DFT results

TaNb5N3 (Cm) / DFT-PBEsol / bulk modulus B 281 GPa
Ag2Ge4Sb5As (Cm) / DFT-PBEsol / bulk modulus B 54 GPa
HgSnBiP (I212121) / DFT-PBEsol / bulk modulus B 42 GPa
CaLa2AuAl3Ge2 (Amm2) / DFT-PBEsol / bulk modulus B 72 GPa